Computed values

InGa3O6 in Cm, -2.4% biaxial strain in the (100) plane
functional: GGA-PBEsol
a-axis length: 11.32 angstrom
length of lattice vector b: 3.099 angstrom
c-axis length: 6.590 angstrom
density ρ: 6.285 g/cm³
mean nearest-neighbour distance: 1.904 angstrom
shortest Ga nearest-neighbour distance: 1.801 angstrom

orthorhombic ordered W0.5Mo0.5 in Cmme
functional: GGA-PBE
a-axis length: 3.170 angstrom
length of lattice vector b: 4.492 angstrom
c-axis length: 8.984 angstrom
density ρ: 14.53 g/cm³
mean nearest-neighbour distance: 2.744 angstrom
shortest distance between tungsten and a neighbouring atom: 2.749 angstrom

orthorhombic BaAg2SnSe4 (barium silver tin selenide) in I222, uniaxial strain ∥ [001]: +3%, transverse dimensions constant
functional: GGA-PBE
mean nearest-neighbour distance: 2.685 angstrom
shortest Ag nearest-neighbour distance: 2.563 angstrom
longest Ag–X distance (X = first-shell neighbor): 2.563 angstrom

Co2GaSn in P4/mmm, at 9 GPa
functional: DFT-LDA
remark: doubtful: the average over energy may be far from the value at the Fermi level itself, and can even change the other way
DOS near E_F (about ±0.2 eV): 0.471 states/eV per atom
spin polarization ratio near the Fermi energy: 13.03 %

FeB-type TiSi in Pnma, +2.4% uniaxial strain along [001]
functional: MACE-MPA-0 (machine-learned potential)
cell volume per atom: 15 A^3/atom

trigonal ordered HgS0.25Se0.75 in P3m1, ε_biax = +1.2% in the (0001) plane
functional: GGA-PBEsol
cell volume per atom: 29 A^3/atom

monoclinic RuPtNi2Ge4 (ruthenium platinum nickel germanide) in Pm, ε_biax = +1.2% in the (001) plane
functional: GGA-PBEsol
DOS near E_F (about ±0.2 eV): 0.312 states/eV per atom
energy relative to the unstrained structure: 3.047 meV/atom
average in-plane stress (σ_xx + σ_yy)/2 (tensile > 0): 2.802 GPa

Mn6Cd2CN in P4/mmm
functional: GGA-PBE
remark: doubtful
formation energy per atom: 0.0 eV/atom

ε-Fe
functional: GGA-PBEsol
frequency of the lowest Γ-point optical mode (negative values denote imaginary frequencies): 248.7 1/cm

SrBaHf2O6 in P4/mmm
functional: vdW-DF-cx
electron effective mass m*: 0.46 m0

hexagonal intermetallic Li3Bi in P6_3/mmc, -2.4% [0001] uniaxial strain
functional: GGA-PBE
a-axis length: 4.791 angstrom
c-axis length: 8.306 angstrom
density ρ: 4.622 g/cm³
mean nearest-neighbour distance: 2.730 angstrom
shortest Li nearest-neighbour distance: 2.694 angstrom
longest Li–X distance (X = first-shell neighbor): 3.127 angstrom
experiment: unstrained Li3Bi (Fm-3m): density 5.03 g/cm³ (X-ray density)

trigonal BePb2S2Se in P3m1
functional: r²SCAN
electron effective mass m*: 0.59 m0

tetragonal Ta2S5 (tantalum sulfide) in I4/mmm
functional: DFT-LDA
DOS near E_F (about ±0.2 eV): 0.421 states/eV per atom

CoNiO2 in R-3m, -0.75% uniaxial strain along [0001]
functional: DFT-LDA
net magnetic moment μ: 0.3 μB per atom

SiSn in F-43m
functional: GGA-PBE
total energy with respect to the Cm structure: -11.28 meV/atom

HfSe2 (hafnium selenide), 2D sheet, isotropic in-plane strain of +1.6%
functional: GGA-PBEsol
frequency of the lowest Γ-point optical mode (negative values denote imaginary frequencies): 96.22 1/cm

face-centered cubic Al, I4/mmm symmetry prior to optimization
functional: DFT-LDA
DOS near E_F (about ±0.2 eV): 0.368 states/eV per atom
mean carrier speed at the Fermi energy: 14.99 10⁵ m/s
G_H: 36.26 GPa
VRH-averaged elastic modulus E: 95.05 GPa
c11: 128.9 GPa
c12: 61.04 GPa
experiment: shear modulus 25 GPa (fcc, 298 K), Young's modulus 70.6 GPa (fcc, 293 K), C11 108 GPa (fcc), C12 62 GPa (fcc, single crystal, 298 K)

orthorhombic MgZnSiO4 in Imma
functional: MACE-MPA-0 (machine-learned potential)
cell volume per atom: 10 A^3/atom

cubic double perovskite Sr2GaSbO6
functional: GGA-PBEsol
density ρ: 6.273 g/cm³
mean nearest-neighbour distance: 2.131 angstrom
a-axis length: 7.883 angstrom
average distance from the Sb site to its 6 nearest neighbors: 1.975 angstrom
experiment: a = 7.892 Å (cubic); Sr2GaSbO6 (tetragonal, I4/m): density 6.22 g/cm³

monoclinic YScGaN3 (yttrium scandium gallium nitride) in Cm
functional: GGA-PBE
directional harmonic mean hole mass ⟨1/m_h*⟩⁻¹: 0.405 m0

4H-SiC in P6_3mc
functional: PET-OMat-S (machine-learned potential)
frequency of the lowest Γ-point optical mode (negative values denote imaginary frequencies): 191.4 1/cm

orthorhombic MgCdZn2O4 (magnesium cadmium zinc oxide) in Amm2
functional: MACE-MPA-0+D3(BJ) (machine-learned potential)
formation energy per atom: -1.7 eV/atom

tetragonal Ga2AlP3 (gallium aluminum phosphide) in I-4m2, +1% [100] uniaxial strain
functional: GGA-PBEsol
cell volume per atom: 20 A^3/atom

monoclinic MgSnSi2O7 in C2
functional: GGA-PBEsol
cell volume per atom: 11 A^3/atom